{"formula": "alpha-titanous chloride", "sg": "R-3", "case": "two-dimensional crystal, 1 layer", "xc": "rev-vdW-DF2", "magnetic moment per atom [Bohr magnetons per atom]": 0.25}
{"formula": "NiPd", "sg": "P-3m1", "case": "(10-10) surface, 9.3 Å film", "xc": "DFT (PBE)", "magnetic moment per atom [Bohr magnetons per atom]": 0.51}
{"formula": "Ga2Pd2Ce", "sg": "P4/nmm", "case": "(100) surface, 4.2 Å film", "xc": "DFT (PBEsol)", "magnetic moment per atom [Bohr magnetons per atom]": 0.26}
{"formula": "Fe4Ni3", "sg": "C2/m", "case": "(110) surface, 11.8 Å film", "xc": "DFT (PBE)", "magnetic moment per atom [Bohr magnetons per atom]": 1.79}